Computed values

amorphous In-Ga-Zn oxide (In:Ga:Zn = 4:2:3), O atom (bonded to 3 In and 1 Zn at 1.88 to 2.45 Å), defect-free, quenched sample 4 by DFT (r2SCAN) (remark: such values missed their lab check; a learned potential made the glass; the sign means little, as η is near 1) → electric quadrupole coupling constant C_Q of the O-17 nucleus 3.35 MHz, electric field gradient asymmetry parameter 0.94
amorphous In-Ga-Zn oxide (In:Ga:Zn = 1:2:1), O atom (bonded to 2 Ga and 1 Zn; 3.22 Å from the defect) at an O vacancy holding two H (charge +2; as one H on metal and a hydroxyl; the missing O was bonded to 1 Ga and 3 Zn; nearest metals Zn at 1.8 Å, Zn at 1.9 Å, Zn at 2.1 Å, Ga at 2.4 Å and In at 3.4 Å) by HSE06 on r2SCAN geometries (remark: such values missed their lab check; a learned potential made the glass) → electric quadrupole coupling constant C_Q of the O-17 nucleus 5.19 MHz
amorphous In-Ga-Zn oxide (In:Ga:Zn = 1:4:1), O atom (bonded to 1 In, 1 Ga and 1 Zn at 1.80 to 2.20 Å), defect-free, quenched sample 2 by HSE06 on r2SCAN geometries (remark: such values missed their lab check; a learned potential made the glass) → electric quadrupole coupling constant C_Q of the O-17 nucleus 5.51 MHz
amorphous InGaZnO4 of low density (5.53 g/cm³), O atom (bonded to 2 In and 2 Zn; 2.80 Å from the defect) at an O vacancy (charge 0; the missing O was bonded to 1 In, 1 Ga and 1 Zn; nearest metals Ga at 1.6 Å, In at 1.8 Å, Zn at 1.9 Å, Zn at 3.1 Å and Zn at 3.1 Å) by LAK on r2SCAN geometries (remark: such values missed their lab check; a learned potential made the glass; includes a lasting rearrangement of the glass) → electric quadrupole coupling constant C_Q of the O-17 nucleus 1.73 MHz
amorphous In-Ga-Zn oxide (In:Ga:Zn = 2:1:1), O atom (bonded to 2 In and 1 Ga; 3.29 Å from the defect) at an O vacancy holding one H (charge -1; as H on metal; the missing O was bonded to 3 In and 1 Ga; nearest metals In at 1.8 Å, In at 2.4 Å, Ga at 2.6 Å, In at 3.5 Å and In at 3.6 Å) by HSE06 on r2SCAN geometries (remark: such values missed their lab check; a learned potential made the glass; it may ionize in a larger cell; metals trap two of the electrons, and in HSE06 such forms are almost never as stable as charge +1; includes a lasting rearrangement of the glass) → electric quadrupole coupling constant C_Q of the O-17 nucleus 4.76 MHz
amorphous In-Ga-Zn oxide (In:Ga:Zn = 4:1:1), O atom (bonded to 3 In; 2.25 Å from the defect) at interstitial H (charge -1; as H on metal; nearest metals Zn at 1.6 Å, In at 1.8 Å, In at 3.0 Å, Ga at 3.2 Å and In at 3.2 Å) by LAK on r2SCAN geometries (remark: such values missed their lab check; a learned potential made the glass; usually not the lowest form at this charge) → electric quadrupole coupling constant C_Q of the O-17 nucleus 3.19 MHz
a-In–Ga–Zn–O with cation ratio In:Ga:Zn = 1:1:2, O atom (bonded to 4 Zn at 1.93 to 2.11 Å), defect-free, quenched sample 1 by r2SCAN with semicore states (remark: such values missed their lab check; a learned potential made the glass) → electric quadrupole coupling constant C_Q of the O-17 nucleus 2.09 MHz
a-In–Ga–Zn–O with cation ratio In:Ga:Zn = 1:3:6, O atom (bonded to 1 Ga and 2 Zn; 3.27 Å from the defect) at interstitial H (charge +1; as a hydroxyl; nearest metals Zn at 2.4 Å, Ga at 2.5 Å, Zn at 2.6 Å, Zn at 2.8 Å and Zn at 2.9 Å) by LAK on r2SCAN geometries (remark: such values missed their lab check; a learned potential made the glass) → electric quadrupole coupling constant C_Q of the O-17 nucleus 5.08 MHz
amorphous In2O3, O atom (bonded to 4 In; 2.75 Å from the defect) at interstitial H (charge -1; as H on metal; nearest metals In at 1.8 Å, In at 1.9 Å, In at 2.8 Å, In at 2.9 Å and In at 3.5 Å) by LAK on r2SCAN geometries (remark: such values missed their lab check; a learned potential made the glass; usually not the lowest form at this charge) → electric quadrupole coupling constant C_Q of the O-17 nucleus -1.32 MHz
a-In–Ga–Zn–O with cation ratio In:Ga:Zn = 3:1:1, O atom (bonded to 3 In and 1 Zn; 3.28 Å from the defect) at interstitial H (charge +1; as a hydroxyl; nearest metals Ga at 2.5 Å, Zn at 2.6 Å, In at 2.7 Å, In at 2.9 Å and In at 3.1 Å) by HSE06 on r2SCAN geometries (remark: such values missed their lab check; a learned potential made the glass) → electric quadrupole coupling constant C_Q of the O-17 nucleus 3.76 MHz
amorphous In-Zn-O with In:Zn = 1:5, O atom (bonded to 2 In and 2 Zn; 3.37 Å from the defect) at an O vacancy holding two H (charge +2; as one H on metal and a hydroxyl; the missing O was bonded to 3 In; nearest metals In at 2.1 Å, In at 2.2 Å, In at 2.9 Å, Zn at 3.5 Å and In at 3.6 Å) by LAK on r2SCAN geometries (remark: such values missed their lab check; a learned potential made the glass; the sign means little, as η is near 1) → electric quadrupole coupling constant C_Q of the O-17 nucleus -0.97 MHz
amorphous In-Ga-O with In:Ga = 3:1, O atom (bonded to 3 In and 1 Ga; 3.72 Å from the defect) at interstitial H (charge -1; as a hydroxyl; nearest metals In at 2.5 Å, In at 2.7 Å, In at 2.7 Å, In at 2.7 Å and In at 2.8 Å) by DFT (r2SCAN) (remark: such values missed their lab check; a learned potential made the glass; it may ionize in a larger cell; metals trap two of the electrons, and in HSE06 such forms are almost never as stable as charge +1) → electric quadrupole coupling constant C_Q of the O-17 nucleus 2.47 MHz, electric field gradient asymmetry parameter 0.36
amorphous In-Ga oxide (In:Ga = 2:1), O atom (bonded to 2 In and 2 Ga at 1.89 to 2.23 Å), defect-free, quenched sample 2 by r2SCAN with semicore states (remark: such values missed their lab check; a learned potential made the glass) → electric quadrupole coupling constant C_Q of the O-17 nucleus -1.57 MHz
amorphous In-Ga-O with In:Ga = 1:5, O atom (bonded to 1 In and 2 Ga; 2.90 Å from the defect) at an O vacancy (charge 0; the missing O was bonded to 3 Ga; nearest metals Ga at 1.5 Å, Ga at 1.6 Å, Ga at 2.2 Å, Ga at 3.5 Å and Ga at 3.9 Å) by LAK on r2SCAN geometries (remark: such values missed their lab check; a learned potential made the glass) → electric quadrupole coupling constant C_Q of the O-17 nucleus 4.51 MHz
amorphous In-Ga-Zn oxide (In:Ga:Zn = 5:1:3), O atom (bonded to 3 In at 2.11 to 2.16 Å), defect-free, quenched sample 1 by r2SCAN with semicore states (remark: such values missed their lab check; a learned potential made the glass) → electric quadrupole coupling constant C_Q of the O-17 nucleus 2.27 MHz
a-In–Ga–Zn–O with cation ratio In:Ga:Zn = 2:1:2, O atom (bonded to 3 In at 2.02 to 2.18 Å), defect-free, quenched sample 3 by HSE06 on r2SCAN geometries (remark: such values missed their lab check; a learned potential made the glass) → electric quadrupole coupling constant C_Q of the O-17 nucleus 5.82 MHz
a-In–Ga–Zn–O with cation ratio In:Ga:Zn = 5:1:6, O atom (bonded to 2 In and 2 Zn at 2.06 to 2.28 Å), defect-free, quenched sample 3 by HSE06 on r2SCAN geometries (remark: such values missed their lab check; a learned potential made the glass) → electric quadrupole coupling constant C_Q of the O-17 nucleus -2.51 MHz
amorphous In-Zn-O with In:Zn = 1:2, O atom (bonded to 2 In and 2 Zn; 3.51 Å from the defect) at an O vacancy (charge 0; the missing O was bonded to 2 In and 2 Zn; nearest metals In at 2.0 Å, Zn at 2.0 Å, Zn at 2.1 Å, In at 2.4 Å and Zn at 3.4 Å) by LAK on r2SCAN geometries (remark: such values missed their lab check; a learned potential made the glass; it may ionize in a larger cell) → electric quadrupole coupling constant C_Q of the O-17 nucleus 1.86 MHz
amorphous In-Zn-O with In:Zn = 1:3, O atom (bonded to 2 In and 2 Zn; 2.99 Å from the defect) at an O vacancy (charge +2; the missing O was bonded to 3 In and 1 Zn; nearest metals Zn at 1.7 Å, In at 2.6 Å, In at 2.7 Å, In at 2.8 Å and Zn at 3.2 Å) by DFT (r2SCAN) (remark: such values missed their lab check; a learned potential made the glass; includes a lasting rearrangement of the glass) → electric quadrupole coupling constant C_Q of the O-17 nucleus -1.50 MHz, electric field gradient asymmetry parameter 0.62
amorphous Ga-Zn-O with Ga:Zn = 1:5, O atom (bonded to 3 Zn; to 4 Zn without the defect; 2.55 Å from the defect) at an O vacancy (charge +2; the missing O was bonded to 4 Zn; nearest metals Zn at 1.9 Å, Zn at 2.4 Å, Zn at 2.7 Å, Zn at 2.8 Å and Ga at 3.1 Å) by LAK on r2SCAN geometries (remark: such values missed their lab check; a learned potential made the glass; includes a lasting rearrangement of the glass) → electric quadrupole coupling constant C_Q of the O-17 nucleus 3.50 MHz
amorphous In-Ga oxide (In:Ga = 1:2), O atom (bonded to 2 In and 1 Ga at 1.86 to 2.11 Å), defect-free, quenched sample 1 by LAK on r2SCAN geometries (remark: such values missed their lab check; a learned potential made the glass) → electric quadrupole coupling constant C_Q of the O-17 nucleus 4.41 MHz
amorphous In-Zn-O with In:Zn = 1:1, O atom (bonded to 4 In; 2.54 Å from the defect) at an O vacancy holding two H (charge 0; as two H on metals; the missing O was bonded to 4 In; nearest metals In at 2.1 Å, In at 2.1 Å, In at 2.3 Å, In at 2.5 Å and In at 3.5 Å) by HSE06 on r2SCAN geometries (remark: such values missed their lab check; a learned potential made the glass; includes a lasting rearrangement of the glass; the sign means little, as η is near 1) → electric quadrupole coupling constant C_Q of the O-17 nucleus 2.33 MHz
a-In–Ga–Zn–O with cation ratio In:Ga:Zn = 1:1:4, O atom (bonded to 1 Ga and 3 Zn; 3.05 Å from the defect) at an O vacancy holding one H (charge +1; as H on metal; the missing O was bonded to 4 Zn; nearest metals Zn at 1.9 Å, Zn at 2.1 Å, Zn at 2.4 Å, Zn at 2.8 Å and Zn at 2.9 Å) by LAK on r2SCAN geometries (remark: such values missed their lab check; a learned potential made the glass) → electric quadrupole coupling constant C_Q of the O-17 nucleus 2.82 MHz
amorphous-phase Ga2O3, O atom (bonded to 3 Ga; 3.73 Å from the defect) at interstitial H (charge +1; as a hydroxyl; nearest metals Ga at 2.4 Å, Ga at 2.4 Å, Ga at 2.7 Å, Ga at 2.7 Å and Ga at 2.7 Å) by DFT (r2SCAN) (remark: such values missed their lab check; a learned potential made the glass) → electric quadrupole coupling constant C_Q of the O-17 nucleus 5.19 MHz, electric field gradient asymmetry parameter 0.41